Simulation summary

formula; space group; case; method; remark; result
orthorhombic H4Hg2P2BrCl; No. 25; -; HSE06+D3(BJ); -; computed bandgap 3.67 eV
orthorhombic ZnCu2SiS4; -; uniaxial ε_[001] = +1.5%, ε_⊥ = 0; DD-r2SCANH; -; "photon energy at which the absorption coefficient reaches 10 μm⁻¹ 4.009 eV; reflectance R at λ = 589 nm 19.54 %; refractive index n (λ = 589 nm) 2.584; extinction coefficient at 589 nm 0.000; refractive index n (λ = 193 nm) 2.762; extinction coefficient at 193 nm 1.194"
CsK5P2; P3m1; -; PBEsol+D3(BJ); -; V/N 33.3 Å³/atom
orthorhombic Co2WHf3Ge3; No. 38; -; SevenNet-0 (machine-learned potential); doubtful: it relaxed to a cell whose proportions differ from the given one's by over 8%; heat of formation -0.60 eV per atom
hexagonal Co2Ir3Mo; No. 187; -; LDA; -; "DOS near E_F (about ±0.2 eV) 1.060 states/eV per atom; spin polarisation near the Fermi level -6.02 %; maximum spin magnetic moment on a single atom 1.524 Bohr magnetons"
Sb2S3; -; freestanding sheet, uniaxially strained by +0.8% along a shortest lattice vector; PBEsol; -; computed bandgap 1.07 eV
TlC4O2F2; P-1; -1.5% uniaxial strain along [010]; r2SCAN; -; conduction-band effective mass 1.06 m0
rhombohedral Cd6S5Te; No. 146; -; r2SCANh; -; computed bandgap 1.94 eV